Simulation summary

| Compound | Case | Functional | Remark | Mean Ti–X distance (X = bonded atom) [angstrom] | Smallest nearest-neighbor distance around Ti [angstrom] | CN_eff(Ti) | Maximum titanium offset with respect to its site in the ideal structure [angstrom] | Maximum oxygen offset with respect to its site in the ideal structure [angstrom] |
|---|---|---|---|---|---|---|---|---|
| rutile phase of TiO2 | (001) film at +3% biaxial strain, space group I-4 | r²SCAN+rVV10 | not checked against measurements | 1.953 | 1.870 | 5.6 | 0.15 | 0.02 |